Calculated properties

| compound | case | functional | remark | ¹⁷O QCC (C_Q) [MHz] |
|---|---|---|---|---|
| amorphous In-Ga mixed oxide with a molar In-to-Ga ratio of 1:1 | O atom (bonded to 3 In at 2.06 to 2.14 Å), sample 8, generated by quenching, no defect introduced | HSE06 on r²SCAN geometries | such values missed their lab check; a learned potential made the glass | 6.30 |
| amorphous In-Zn mixed oxide with a molar In-to-Zn ratio of 1:2 | O atom (bonded to 2 In and 2 Zn at 1.92 to 2.24 Å), sample 4, generated by quenching, no defect introduced | HSE06 on r²SCAN geometries | such values missed their lab check; a learned potential made the glass | -2.01 |